Simulation summary

We ran r²SCAN+U shifted to the HSE06 gap on HgMn3O7 [R-3] and found that its real part of the refractive index at 589 nm with the electric field perpendicular to c is 2.60 and its refractive index n in the crystallographic c direction at λ = 589 nm is 2.34.
We ran r²SCAN+rVV10 shifted to the HSE06 gap on HfSe$_{3}$ [P2$_{1}$/m] and found that its refractive index along c* at a wavelength of 589 nm is 3.00, its b-axis refractive index at 589 nm is 3.76 and its a-axis refractive index at 589 nm is 4.14.
We ran r²SCAN shifted to the HSE06 gap on Ca$_{6}$AsP$_{2}$N [P2$_{1}$/c] and found that its principal refractive index at 589 nm (axis inclined 3° to c) is 3.17, its index of refraction at 589 nm approximately perpendicular to the bc-plane is 3.26 and its b-axis refractive index at 589 nm is 3.41.
When Cu$_{2}$MnGeS$_{4}$ [I$\bar{4}$2m] is calculated with r²SCAN shifted to the HSE06 gap, the real part of the refractive index at 589 nm with the electric field perpendicular to c is 3.00 and the refractive index n in the crystallographic c direction at λ = 589 nm is 3.13.
When C$_{16}$H$_{13}$BrN$_{2}$O$_{2}$ [P$\bar{1}$] is calculated with r²SCAN+rVV10 shifted to the HSE06 gap, the index of refraction at 40° to the b-axis for a wavelength of 589 nm is 1.70, the n (λ = 589 nm, E at 47° to a) is 1.82 and the principal refractive index at 589 nm (axis inclined 19° to c) is 1.89.
We ran r²SCAN shifted to the HSE06 gap on Ho$_{2}$Si$_{2}$O$_{7}$ [Pnma] and found that its a-axis refractive index at 589 nm is 1.74, its b-axis refractive index at 589 nm is 1.75 and its refractive index n in the crystallographic c direction at λ = 589 nm is 1.74.
When K$_{2}$HBr [Pnma] is calculated with r²SCAN+rVV10 shifted to the HSE06 gap, the a-axis refractive index at 589 nm is 1.63, the b-axis refractive index at 589 nm is 1.63 and the refractive index n in the crystallographic c direction at λ = 589 nm is 1.62.
We ran r²SCAN shifted to the HSE06 gap on RbNa2LiF4 [Cmcm] and found that its a-axis refractive index at 589 nm is 1.39, its b-axis refractive index at 589 nm is 1.39 and its refractive index n in the crystallographic c direction at λ = 589 nm is 1.38.